Calculated properties

At the PET-OMAD-S (machine-learned potential) level, monoclinic Na2MgGeO4 (No. 12) (biaxial ε∥ = +1.5%, (001) plane) shows an E(ε) − E(0) of 3.432 meV/atom and a mean biaxial stress (tension positive) of 3.435 GPa.
At the GGA-PBE level, orthorhombic BaPbZr2O6 (No. 25) (under 2.5 GPa) shows a lattice parameter a of 4.194 angstrom, a lattice parameter b of 8.378 angstrom, a unit-cell parameter c of 4.225 angstrom, a mass per unit volume of 6.969 g cm⁻³, a nearest-neighbor distance averaged over all atoms of 2.196 angstrom and a mean Ba-site bond distance (CN = 8) of 2.909 angstrom.
According to rev-vdW-DF2, orthorhombic W2O5 (No. 65) (biaxial ε∥ = +0.5%, (001) plane) has a DOS within ~0.2 eV of EF of 0.268 states/eV per atom, an E(ε) − E(0) of 0.924 meV/atom and a mean biaxial stress (tension positive) of 2.591 GPa.
At the WC level, tetragonal VO2 (No. 136) (lattice fixed to that of SnO2) shows a DOS within ~0.2 eV of EF of 1.067 states/eV per atom, a spin polarization near the Fermi level of 100 % and a highest spin magnetic moment among all atomic sites of 1.058 Bohr magnetons.
According to LDA, hexagonal B2NAs (No. 187) (remark: doubtful: the cell is unstable against strain in DFT) has a C44 of 13.84 GPa and a polycrystalline Poisson's ratio ν (Hill average) of 0.411.
According to GGA-PBEsol, SnSrTi2O6 (P4mm) has a mass per unit volume of 5.464 g cm⁻³, a nearest-neighbor distance averaged over all atoms of 2.013 angstrom, a lattice parameter a of 3.873 angstrom, a unit-cell parameter c of 8.065 angstrom and a mean Sn-site bond distance (CN = 12) of 2.799 angstrom.
At the SevenNet-0 (machine-learned potential) level, TiVSi4 (Amm2) shows a V/N of 14 Å^3/atom.
According to GGA-PBEsol, hexagonal Co2AgAu (No. 187) (+2.25% strain applied along the [1-100] axis) has a total magnetic moment per atom of 0.9 Bohr magnetons per atom.
According to GGA-PBEsol, Mg4ReN4 (P-43m) (+3% biaxial strain in the (001) plane, other dimensions held) has a DOS within ~0.2 eV of EF of 0.543 states/eV per atom, a spin polarization near the Fermi level of 41.37 %, a highest spin magnetic moment among all atomic sites of 1.100 Bohr magnetons, an E(ε) − E(0) of 19.30 meV/atom and a mean biaxial stress (tension positive) of 7.818 GPa.
At the GGA-PBEsol level, tetragonal Li2CaTa2O7 (No. 139) (lattice fixed to that of Li2SrTa2O7) shows a nearest-neighbor distance averaged over all atoms of 2.031 angstrom and a mean Ca-site bond distance (CN = 12) of 2.722 angstrom.
According to HSE, W2MoSi6 (C222) (+2.4% biaxial strain in the (100) plane) has a theoretical energy band gap of 0.4 eV.
At the SevenNet-l3i5 (machine-learned potential) level, monoclinic BiAl3O6 (No. 6) shows a Voigt–Reuss–Hill shear modulus of 28.33 GPa, a VRH-averaged elastic modulus E of 75.09 GPa, a polycrystalline Poisson's ratio ν (Hill average) of 0.325, a longitudinal sound velocity vl (polycrystalline) of 5.014 km/s, a speed of sound (shear waves, polycrystal) of 2.551 km/s and a Debye temperature from elastic wave velocities of 347.2 K.
According to GGA-PBEsol, rhombohedral Zn2SeTe (No. 160) (biaxial ε∥ = -3%, (0001) plane) has a V/N of 24 Å^3/atom.
According to GGA-PBE, rock-salt SiC (Fm-3m) has a bulk modulus B0 of 245 GPa. In the lab, SiC (phase not stated) shows a bulk modulus of 224 GPa.
At the GGA-PBE level, cubic Mo6IrAu (No. 200) ((110)-plane biaxial strain: +3%, cell clamped out of plane) shows a nearest-neighbor distance averaged over all atoms of 2.562 angstrom and a d_max from Au to its first coordination shell of 2.901 angstrom.
According to r²SCAN, trigonal CdHgZn2S4 (No. 156) (biaxial ε∥ = +2%, (0001) plane) has an εzz (z normal to the (0001) plane) of -1.412 %.